Formula & Case & Method & Remark & Change in ionisation energy from the bare film (from the bulk band edge, mean of both faces) [eV] \\
\hline
freestanding (101)-oriented ZrO₂ thin film 8 cation layers thick, cut from the ferroelectric orthorhombic Pca2_1 phase & polar axis along c, under +1.5% biaxial strain, 1 OH⁻ adsorbed on the positive surface and 1 H⁺ on the negative surface per 38 Å² cell & one-shot HSE06 on r²SCAN+rVV10 orbitals and geometries & not checked against measurements; the bare film is only metastable; sensitive to the arrangement of H & 0.08 \\